Within ωB97M-V//ωB97X-D3(BJ), the gas-phase dissociative ionization e⁻ + P(NH2)(OtBu)2 → P(OtBu)2⁺ + NH2 + 2 e⁻ (remark: not checked against measurements) is found to have a thermochemical threshold at 0 K of 9.36 eV. Within PBE0-D3(BJ)//ωB97X-D3(BJ), the gas-phase dissociative ionization e⁻ + WCl5(thf) → WCl5 + THF⁺ + 2 e⁻ (thf: tetrahydrofuran) (remark: not checked against measurements) is found to have a thermochemical threshold at 0 K of 10.08 eV. the gas-phase dissociative ionization e⁻ + Mg(SiMe3)Cl → MgCl + SiMe3⁺ + 2 e⁻ was studied in CCSD(T)//ωB97X-D3(BJ) (remark: not checked against measurements), where its thermochemical threshold at 0 K equals 8.74 eV. the gas-phase dissociative electron attachment e⁻ + SnMe3(O2CH) → SnMe2(O2CH)⁻ + CH3 was studied in CCSD(T)//ωB97X-D3(BJ) (remark: not checked against measurements), where its thermochemical threshold at 0 K equals 0.66 eV. the gas-phase ion-pair formation e⁻ + SbH2(NHtBu) → SbH2⁻ + NHtBu⁺ (rearranged) + e⁻ was studied in ωB97M-V//ωB97X-D3(BJ) (remark: not checked against measurements), where its thermochemical threshold at 0 K equals 5.91 eV. the gas-phase DEA channel TeCl(NiPr₂) + e⁻ → TeCl⁻ + NiPr₂ was studied in ωB97M-V//ωB97X-D3(BJ) (remark: not checked against measurements), where its thermochemical threshold at 0 K equals -0.35 eV. the gas-phase dissociative ionization e⁻ + Mn(OH)(Me-amd) → Mn(OH)⁺ + Me-amd + 2 e⁻ (Me-amd: N,N'-dimethylacetamidinato) was studied in r2SCAN-D4//ωB97X-D3(BJ) (remark: not checked against measurements), where its thermochemical threshold at 0 K equals 11.15 eV. Within CCSD(T)//ωB97X-D3(BJ), the gas-phase dissociative electron attachment e⁻ + InMe2(SiMe3) → InMe(SiMe3) + CH3⁻ (remark: not checked against measurements) is found to have a thermochemical threshold at 0 K of 2.61 eV. the gas-phase ion-pair formation e⁻ + Sb(tBu)Cl2 → Sb(tBu)Cl⁺ + Cl⁻ + e⁻ was studied in CCSD(T)//ωB97X-D3(BJ) (remark: not checked against measurements), where its thermochemical threshold at 0 K equals 7.61 eV. the gas-phase dissociative electron attachment e⁻ + ScCl2(OtBu) → ScCl2⁻ + OtBu was studied in ωB97M-V//ωB97X-D3(BJ) (remark: not checked against measurements; unsure, as CCSD(T) disagrees), where its thermochemical threshold at 0 K equals 3.55 eV. the gas-phase dissociative ionization e⁻ + FeCpEt(CO)2 → FeEt(CO)2 + Cp⁺ + 2 e⁻ was studied in r2SCAN-D4//ωB97X-D3(BJ) (remark: not checked against measurements), where its thermochemical threshold at 0 K equals 11.40 eV. Within r2SCAN-D4//ωB97X-D3(BJ), the gas-phase dissociative ionization e⁻ + CrCp(OH) → CrCp⁺ + OH + 2 e⁻ (remark: not checked against measurements) is found to have a thermochemical threshold at 0 K of 10.78 eV. Within CCSD(T)//ωB97X-D3(BJ), the gas-phase dissociative electron attachment e⁻ + ScEt2(OH) → ScEt2⁻ + OH (remark: not checked against measurements; spin-contaminated) is found to have a thermochemical threshold at 0 K of 4.91 eV. Within B2GP-PLYP-D3(BJ)//ωB97X-D3(BJ), the CO⁺ + Fe(CO)₃(PF₃) + 2e⁻ fragmentation channel of gas-phase Fe(CO)₄(PF₃) under electron impact (remark: not checked against measurements; the double hybrid and the other functionals disagree; a ground state's spin is unsure; spin-contaminated) is found to have a thermochemical threshold at 0 K of 17.25 eV. Within PBE0-D3(BJ)//ωB97X-D3(BJ), the gas-phase dissociative ionization e⁻ + W(CO)5(SMe2) → W(CO)4(SMe2)⁺ + CO + 2 e⁻ (remark: not checked against measurements) is found to have a thermochemical threshold at 0 K of 9.15 eV. Within ωB97M-V//ωB97X-D3(BJ), the gas-phase dissociative electron attachment e⁻ + Sc(OEt)3 → Sc(OEt)2 + OEt⁻ (remark: not checked against measurements) is found to have a thermochemical threshold at 0 K of 3.27 eV.